HISS+SOC gives La substituting for Sr in BaSrAl4 [F-43m] (1 in 4) an average DOS within approximately ±0.4 eV of the Fermi level of 0.406 states/eV per atom.
mBEEF gives a neutral Hf vacancy in Hf3ZrC4 [Pm-3m] (32-atom cell) (remark: doubtful: the cell's symmetry or starting geometry may have kept it from a lower structure) an average DOS within approximately ±0.4 eV of the Fermi level of 0.236 states/eV per atom.